monoclinic HfO2(001)/amorphous SiO2 stack, O atom (bonded to 1 O at 1.44 Å, 1 Hf at 2.06 Å and 1 Y at 2.44 Å; bonded to the added Y; 0.6 Å into the monoclinic HfO2 from the interface) at Y on Hf's site (charge +1; 1.0 Å into the monoclinic HfO2 from the interface) in a stack | DFT-HSE06 (remark: one small model of the interface) | ground-state intrinsic atomic orbital (IAO) charge on the oxygen atom: -0.43 e
SiO2 on Si0.75Ge0.25(001) biaxially strained to the Si lattice constant, O atom (bonded to 2 Si at 1.61 to 1.68 Å with an angle of 134°; 3.3 Å from the defect's centre; 0.8 Å into the amorphous SiO2 from the interface) at a Si dangling bond (backed by three Si) (charge -1; 0.5 Å into the Si0.75Ge0.25 from the interface) in a stack | DFT-HSE06 (remark: one small model of the interface; the alloy is an ordered stand-in) | ground-state intrinsic atomic orbital (IAO) charge on the oxygen atom: -0.90 e
HfO2/SiO2 gate stack on Si(001), O atom (bonded to 1 Si at 1.60 Å and 1 Hf at 2.04 Å with an angle of 124°; 2.7 Å from the defect's centre; 0.5 Å into the amorphous SiO2 from the SiO2/HfO2 interface nearest the channel's upper face) at interstitial O (charge -2; 3.1 Å into the amorphous SiO2 from the SiO2/HfO2 interface nearest the channel's upper face) in a stack | DFT-HSE06 (remark: one small model of the interface; includes a wider rearrangement of the stack; atoms move off their sites) | ground-state intrinsic atomic orbital (IAO) charge on the oxygen atom: -0.89 e
a-SiO2 on a-InGaZnO4, O atom (bonded to 1 N at 1.47 Å, 1 Ga at 1.93 Å and 1 In at 2.25 Å; bonded to the added N; 1.6 Å into the amorphous InGaZnO4 from the interface) at an O vacancy with added N (charge +1; 0.3 Å into the amorphous InGaZnO4 from the interface) in a stack | DFT-HSE06 (remark: one small model of the interface; includes a wider rearrangement of the stack) | ground-state intrinsic atomic orbital (IAO) charge on the oxygen atom: -0.52 e
amorphous Al2O3 on (-201) β-Ga2O3, O atom (bonded to 2 Al at 1.78 to 1.83 Å and 1 Ga at 2.17 Å; 2.5 Å from the defect's centre; 0.9 Å into the amorphous Al2O3 from the interface) at an O vacancy (charge 0; 1.0 Å into the amorphous Al2O3 from the interface) in a stack | DFT-HSE06 (remark: one small model of the interface; the glass has partly ordered) | ground-state intrinsic atomic orbital (IAO) charge on the oxygen atom: -0.87 e
a-Al2O3 on a-InGaZnO4, O atom (bonded to 1 Al at 1.76 Å and 2 In at 2.05 to 2.16 Å; 4.2 Å from the defect's centre; 2.0 Å into the amorphous InGaZnO4 from the interface) at an O vacancy with added 2 Cl (charge 0; 0.9 Å into the amorphous InGaZnO4 from the interface) in a stack | DFT-HSE06 (remark: one small model of the interface; includes a wider rearrangement of the stack) | ground-state intrinsic atomic orbital (IAO) charge on the oxygen atom: -0.88 e
a-Al2O3 on a-InGa3Zn2O8, O atom (bonded to 3 Al at 1.80 to 2.06 Å; 5.1 Å from the defect's centre; 3.2 Å into the amorphous Al2O3 from the interface) at an O vacancy (charge 0; 1.2 Å into the amorphous Al2O3 from the interface) in a stack | DFT-HSE06 (remark: one small model of the interface; includes a wider rearrangement of the stack; atoms move off their sites) | ground-state intrinsic atomic orbital (IAO) charge on the oxygen atom: -0.89 e